## 4H-silicon carbide [P6_3mc, #186], Al-H pair (Al_Si–H_i), 4H polytype, charge state 0, point group Cs
PBEsol at r2SCAN's lattice results
bond length H-C (at the defect): 1.126 Å
bond length Al-H (at the defect): 1.725 Å